Calculated properties

## amorphous InGaZnO_x (In/Ga/Zn molar ratio 4/2/3), O atom (neighbours Zn at 2.00 Å (which has 4 O), In at 2.19 Å (5 O), In at 2.21 Å (4 O), In at 2.23 Å (6 O); 3.14 Å from the defect) at an O vacancy (charge +1; the missing O was bonded to 1 In and 2 Ga; nearest metals Ga at 1.8 Å, In at 1.9 Å, Ga at 2.9 Å, In at 3.0 Å and Zn at 3.3 Å)
r2SCAN meta-GGA results
remark: a learned potential made the glass; this form is never the stable one in HSE06
integrated s spin density within the atom's PAW sphere: 0.004 electrons
n_p↑ − n_p↓ within the atomic PAW sphere: 0.052 electrons

## a-InGaO (In:Ga = 1:1), Ga atom (neighbours O at 1.86, 1.88 and 1.90 Å; nearest metal Ga at 3.11 Å; 1.95 Å from the defect) with the most spin in its sphere at an O vacancy (charge +1; the missing O was bonded to 3 Ga; nearest metals Ga at 1.8 Å, Ga at 2.0 Å, Ga at 2.5 Å, In at 3.4 Å and Ga at 3.9 Å)
r2SCAN meta-GGA results
remark: a learned potential made the glass; it may ionize in a larger cell; this form is never the stable one in HSE06
integrated s spin density within the atom's PAW sphere: 0.151 electrons
n_p↑ − n_p↓ within the atomic PAW sphere: 0.105 electrons
on-site d spin population (PAW sphere): 0.000 electrons

## amorphous In-Ga-Zn oxide (In:Ga:Zn = 2:1:1), In atom (neighbours O at 2.04, 2.13, 2.22, 2.25 and 2.34 Å; nearest metal Zn at 3.11 Å; 4.52 Å from the defect) at an O vacancy (charge +1; the missing O was bonded to 2 In and 2 Zn; nearest metals Zn at 1.8 Å, Zn at 1.9 Å, In at 2.0 Å, In at 2.4 Å and Ga at 3.7 Å)
LAK on r2SCAN geometries results
remark: a learned potential made the glass; it may ionize in a larger cell; this form is never the stable one in HSE06
integrated s spin density within the atom's PAW sphere: 0.010 electrons
n_p↑ − n_p↓ within the atomic PAW sphere: 0.005 electrons
on-site d spin population (PAW sphere): 0.001 electrons

## amorphous InGaZnO_x (In/Ga/Zn molar ratio 1/3/6), O atom (neighbours Zn at 1.96 Å (which has 3 O), Zn at 1.96 Å (4 O), Zn at 1.98 Å (4 O), Zn at 2.14 Å (5 O); 3.2 Å from the defect) at an O vacancy holding one H (charge 0; as H on metal; the missing O was bonded to 1 In, 1 Ga and 2 Zn; nearest metals Zn at 1.7 Å, Zn at 1.9 Å, Ga at 2.2 Å, In at 2.3 Å and Zn at 2.8 Å)
LAK on r2SCAN geometries results
remark: a learned potential made the glass; it may ionize in a larger cell; this form is never the stable one in HSE06
integrated s spin density within the atom's PAW sphere: 0.008 electrons
n_p↑ − n_p↓ within the atomic PAW sphere: 0.050 electrons

## a-InGaZnO4 (cooling rate 3 K/ps), O atom (neighbours Ga at 2.03 Å (which has 4 O), In at 2.15 Å (6 O), In at 2.29 Å (5 O), In at 2.37 Å (6 O); 2.38 Å from the defect) at an O vacancy (charge +1; the missing O was bonded to 1 In, 1 Ga and 1 Zn; nearest metals Ga at 1.6 Å, Zn at 1.8 Å, In at 2.0 Å, Zn at 3.4 Å and In at 3.4 Å)
HSE06 on r2SCAN geometries results
remark: a learned potential made the glass; this form is never the stable one in HSE06
integrated s spin density within the atom's PAW sphere: 0.015 electrons
n_p↑ − n_p↓ within the atomic PAW sphere: 0.103 electrons

## amorphous InGaZnO_x (In/Ga/Zn molar ratio 1/3/2), Ga atom (neighbours O at 1.82, 1.85 and 1.86 Å; nearest metal Ga at 3.04 Å; 1.83 Å from the defect) with the most spin in its sphere at an O vacancy holding one H (charge 0; as H on metal; the missing O was bonded to 1 Ga and 3 Zn; nearest metals Zn at 1.4 Å, Ga at 1.8 Å, Ga at 3.2 Å, Zn at 3.4 Å and Ga at 3.6 Å)
r2SCAN meta-GGA results
remark: a learned potential made the glass; this form is never the stable one in HSE06
integrated s spin density within the atom's PAW sphere: 0.083 electrons
n_p↑ − n_p↓ within the atomic PAW sphere: 0.103 electrons
on-site d spin population (PAW sphere): 0.007 electrons

## amorphous InGaZnO_x (In/Ga/Zn molar ratio 2/3/1), Ga atom (neighbours O at 1.84, 1.87, 1.88 and 1.88 Å; nearest metal Ga at 3.23 Å; 4.31 Å from the defect) at an O vacancy holding one H (charge 0; as H on metal; the missing O was bonded to 2 In and 2 Ga; nearest metals In at 1.7 Å, Zn at 1.8 Å, Ga at 2.2 Å, Ga at 3.2 Å and Ga at 3.6 Å)
LAK on r2SCAN geometries results
remark: a learned potential made the glass; it may ionize in a larger cell; this form is never the stable one in HSE06
integrated s spin density within the atom's PAW sphere: 0.005 electrons
n_p↑ − n_p↓ within the atomic PAW sphere: 0.004 electrons
on-site d spin population (PAW sphere): 0.001 electrons

## a-GaZnO (Ga:Zn = 2:1), Zn atom (neighbours O at 1.90, 1.97, 1.98 and 2.01 Å; nearest metal Ga at 3.07 Å; 4.41 Å from the defect) at an O vacancy (charge +1; the missing O was bonded to 2 Ga and 1 Zn; nearest metals Ga at 1.6 Å, Zn at 2.0 Å, Ga at 2.5 Å, Zn at 2.9 Å and Ga at 3.1 Å)
LAK on r2SCAN geometries results
remark: a learned potential made the glass; this form is never the stable one in HSE06
integrated s spin density within the atom's PAW sphere: 0.003 electrons
n_p↑ − n_p↓ within the atomic PAW sphere: 0.002 electrons
on-site d spin population (PAW sphere): 0.001 electrons

## amorphous InGaZnO_x (In/Ga/Zn molar ratio 3/2/1), In atom (neighbours O at 2.06, 2.07, 2.10, 2.10 and 2.48 Å; nearest metal Ga at 3.02 Å; 2.33 Å from the defect) at an O vacancy (charge +1; the missing O was bonded to 3 In and 1 Ga; nearest metals Ga at 1.5 Å, In at 1.9 Å, In at 2.3 Å, In at 2.9 Å and Ga at 3.7 Å)
LAK on r2SCAN geometries results
remark: a learned potential made the glass; this form is never the stable one in HSE06
integrated s spin density within the atom's PAW sphere: -0.002 electrons
n_p↑ − n_p↓ within the atomic PAW sphere: -0.002 electrons
on-site d spin population (PAW sphere): 0.004 electrons

## amorphous In-Ga-Zn oxide (In:Ga:Zn = 2:1:2), O atom (neighbours Ga at 1.87 Å (which has 5 O), Zn at 1.92 Å (4 O), Zn at 1.98 Å (5 O); 3.32 Å from the defect) at an O vacancy (charge +1; the missing O was bonded to 1 In and 3 Zn; nearest metals In at 2.2 Å, Zn at 2.2 Å, Zn at 2.3 Å, Zn at 2.5 Å and Zn at 3.7 Å)
r2SCAN meta-GGA results
remark: a learned potential made the glass; it may ionize in a larger cell; this form is never the stable one in HSE06
integrated s spin density within the atom's PAW sphere: 0.005 electrons
n_p↑ − n_p↓ within the atomic PAW sphere: 0.028 electrons

## a-InGaO (In:Ga = 1:2), In atom (neighbours O at 2.07, 2.09, 2.10 and 2.14 Å; H at 1.93 Å; nearest metal Ga at 3.22 Å; 1.93 Å from the defect) at an O vacancy holding one H (charge 0; as H on metal; the missing O was bonded to 2 In and 1 Ga; nearest metals In at 1.8 Å, Ga at 1.9 Å, In at 2.4 Å, Ga at 3.2 Å and Ga at 3.3 Å)
HSE06 on r2SCAN geometries results
remark: a learned potential made the glass; it may ionize in a larger cell; this form is never the stable one in HSE06
integrated s spin density within the atom's PAW sphere: 0.039 electrons
n_p↑ − n_p↓ within the atomic PAW sphere: 0.029 electrons
on-site d spin population (PAW sphere): 0.011 electrons

## amorphous InGaZnO_x (In/Ga/Zn molar ratio 3/1/2), In atom (neighbours O at 2.05, 2.09, 2.12, 2.32, 2.38 and 2.48 Å; nearest metal Zn at 3.13 Å; 4.02 Å from the defect) at an O vacancy (charge +1; the missing O was bonded to 1 In, 1 Ga and 2 Zn; nearest metals Ga at 1.8 Å, In at 2.0 Å, Zn at 2.6 Å, Zn at 2.8 Å and Zn at 2.9 Å)
HSE06 on r2SCAN geometries results
remark: a learned potential made the glass; the structure isn't a minimum in HSE06; this form is never the stable one in HSE06
integrated s spin density within the atom's PAW sphere: 0.003 electrons
n_p↑ − n_p↓ within the atomic PAW sphere: 0.003 electrons
on-site d spin population (PAW sphere): 0.002 electrons

## amorphous InGaZnO_x (In/Ga/Zn molar ratio 1/1/2), O atom (neighbours Zn at 1.97 Å (which has 3 O), Zn at 2.03 Å (4 O), In at 2.17 Å (5 O), In at 2.43 Å (4 O); 3.01 Å from the defect) at an O vacancy (charge +1; the missing O was bonded to 1 In and 2 Zn; nearest metals Zn at 1.9 Å, In at 2.0 Å, Zn at 2.4 Å, Zn at 2.8 Å and In at 3.4 Å)
r2SCAN meta-GGA results
remark: a learned potential made the glass; this form is never the stable one in HSE06
integrated s spin density within the atom's PAW sphere: 0.008 electrons
n_p↑ − n_p↓ within the atomic PAW sphere: 0.062 electrons

## a-InZnO (In:Zn = 1:5), O atom (neighbours Zn at 1.99 Å (which has 4 O), Zn at 2.06 Å (5 O), In at 2.10 Å (5 O), In at 2.19 Å (4 O); 3.26 Å from the defect) at an O vacancy (charge +1; the missing O was bonded to 2 In and 2 Zn; nearest metals In at 2.0 Å, Zn at 2.1 Å, In at 2.5 Å, Zn at 2.6 Å and Zn at 3.4 Å)
LAK on r2SCAN geometries results
remark: a learned potential made the glass; it may ionize in a larger cell; this form is never the stable one in HSE06
integrated s spin density within the atom's PAW sphere: 0.009 electrons
n_p↑ − n_p↓ within the atomic PAW sphere: 0.056 electrons

## amorphous Ga2O3, H atom (neighbours Ga at 1.61 Å (which has 4 O), Ga at 1.76 Å (3 O); nearest O at 2.55 and 2.56 Å) at an O vacancy holding one H (charge 0; as H on metal; the missing O was bonded to 3 Ga; nearest metals Ga at 1.7 Å, Ga at 1.8 Å, Ga at 2.1 Å, Ga at 3.4 Å and Ga at 3.4 Å)
r2SCAN meta-GGA results
remark: a learned potential made the glass; this form is never the stable one in HSE06
integrated s spin density within the atom's PAW sphere: 0.031 electrons

## non-crystalline In2O3, In atom (neighbours O at 2.09, 2.13, 2.15, 2.19, 2.24 and 2.47 Å; nearest metal In at 3.27 Å; 5.08 Å from the defect) at an O vacancy (charge +1; the missing O was bonded to 4 In; nearest metals In at 2.0 Å, In at 2.3 Å, In at 2.4 Å, In at 2.8 Å and In at 4.0 Å)
HSE06 on r2SCAN geometries results
remark: a learned potential made the glass; it may ionize in a larger cell; this form is never the stable one in HSE06
integrated s spin density within the atom's PAW sphere: 0.004 electrons
n_p↑ − n_p↓ within the atomic PAW sphere: 0.003 electrons
on-site d spin population (PAW sphere): 0.002 electrons

## a-InZnO (In:Zn = 5:1), In atom (neighbours O at 2.05, 2.09, 2.15, 2.22 and 2.23 Å; nearest metal In at 3.13 Å; 3.96 Å from the defect) at an O vacancy (charge +1; the missing O was bonded to 2 In and 1 Zn; nearest metals In at 1.6 Å, Zn at 2.1 Å, In at 2.5 Å, In at 2.6 Å and Zn at 2.7 Å)
LAK on r2SCAN geometries results
remark: a learned potential made the glass; it may ionize in a larger cell; this form is never the stable one in HSE06
integrated s spin density within the atom's PAW sphere: 0.003 electrons
n_p↑ − n_p↓ within the atomic PAW sphere: 0.001 electrons
on-site d spin population (PAW sphere): 0.001 electrons

## a-GaZnO (Ga:Zn = 1:5), H atom (neighbours Zn at 1.68 Å (which has 3 O), Ga at 1.77 Å (3 O); nearest O at 2.54 and 2.74 Å) at an O vacancy holding one H (charge 0; as H on metal; the missing O was bonded to 1 Ga and 3 Zn; nearest metals Ga at 1.6 Å, Zn at 2.0 Å, Zn at 2.1 Å, Zn at 2.8 Å and Ga at 3.2 Å)
r2SCAN meta-GGA results
remark: a learned potential made the glass; this form is never the stable one in HSE06
integrated s spin density within the atom's PAW sphere: 0.055 electrons

## amorphous Ga-Zn oxide (Ga:Zn = 1:1), Zn atom (neighbours O at 1.88, 1.94 and 1.95 Å; nearest metal Zn at 2.82 Å; 2.14 Å from the defect) at an O vacancy (charge +1; the missing O was bonded to 4 Zn; nearest metals Zn at 1.9 Å, Zn at 1.9 Å, Zn at 2.1 Å, Zn at 2.8 Å and Ga at 3.3 Å)
r2SCAN meta-GGA results
remark: a learned potential made the glass; this form is never the stable one in HSE06
integrated s spin density within the atom's PAW sphere: 0.004 electrons
n_p↑ − n_p↓ within the atomic PAW sphere: 0.005 electrons
on-site d spin population (PAW sphere): 0.010 electrons

## a-GaZnO (Ga:Zn = 5:1), O atom (neighbours Ga at 1.87 Å (which has 3 O), Ga at 1.88 Å (4 O), Ga at 2.09 Å (5 O); 2.49 Å from the defect) at an O vacancy (charge +1; the missing O was bonded to 3 Ga and 1 Zn; nearest metals Ga at 1.7 Å, Ga at 2.1 Å, Ga at 2.1 Å, Zn at 2.7 Å and Ga at 3.5 Å)
HSE06 on r2SCAN geometries results
remark: a learned potential made the glass; this form is never the stable one in HSE06
integrated s spin density within the atom's PAW sphere: 0.007 electrons
n_p↑ − n_p↓ within the atomic PAW sphere: 0.051 electrons

## amorphous InGaZnO_x (In/Ga/Zn molar ratio 1/4/1), Zn atom (neighbours O at 1.95, 1.97, 2.05 and 2.09 Å; nearest metal Ga at 3.21 Å; 3.27 Å from the defect) at an O vacancy (charge +1; the missing O was bonded to 3 Ga; nearest metals Ga at 1.8 Å, Ga at 2.4 Å, Ga at 2.8 Å, Ga at 2.9 Å and Ga at 3.1 Å)
r2SCAN meta-GGA results
remark: a learned potential made the glass; this form is never the stable one in HSE06
integrated s spin density within the atom's PAW sphere: 0.000 electrons
n_p↑ − n_p↓ within the atomic PAW sphere: 0.001 electrons
on-site d spin population (PAW sphere): 0.005 electrons

## amorphous In-Ga-Zn oxide (In:Ga:Zn = 1:2:1), O atom (neighbours Zn at 1.97 Å (which has 4 O), Zn at 2.00 Å (4 O), In at 2.14 Å (4 O), In at 2.21 Å (6 O); 3.53 Å from the defect) at an O vacancy holding one H (charge 0; as H on metal; the missing O was bonded to 2 In, 1 Ga and 1 Zn; nearest metals In at 1.7 Å, Zn at 1.9 Å, Ga at 2.5 Å, In at 2.7 Å and Zn at 3.9 Å)
LAK on r2SCAN geometries results
remark: a learned potential made the glass; this form is never the stable one in HSE06
integrated s spin density within the atom's PAW sphere: 0.003 electrons
n_p↑ − n_p↓ within the atomic PAW sphere: 0.028 electrons

## a-GaZnO (Ga:Zn = 1:2), Zn atom (neighbours O at 1.84, 1.87 and 2.07 Å; nearest metal Zn at 2.81 Å; 2.16 Å from the defect) at an O vacancy (charge +1; the missing O was bonded to 1 Ga and 3 Zn; nearest metals Ga at 2.0 Å, Zn at 2.2 Å, Zn at 2.3 Å, Zn at 2.7 Å and Zn at 3.3 Å)
HSE06 on r2SCAN geometries results
remark: a learned potential made the glass; this form is never the stable one in HSE06
integrated s spin density within the atom's PAW sphere: 0.001 electrons
n_p↑ − n_p↓ within the atomic PAW sphere: 0.006 electrons
on-site d spin population (PAW sphere): 0.009 electrons

## a-InGaO (In:Ga = 1:5), Ga atom (neighbours O at 1.82, 1.83, 1.88 and 2.01 Å; nearest metal In at 2.85 Å; 3.61 Å from the defect) at an O vacancy holding one H (charge 0; as H on metal; the missing O was bonded to 3 Ga; nearest metals Ga at 1.7 Å, Ga at 1.9 Å, Ga at 2.2 Å, In at 3.1 Å and Ga at 3.4 Å)
r2SCAN meta-GGA results
remark: a learned potential made the glass; this form is never the stable one in HSE06
integrated s spin density within the atom's PAW sphere: 0.009 electrons
n_p↑ − n_p↓ within the atomic PAW sphere: 0.006 electrons
on-site d spin population (PAW sphere): 0.005 electrons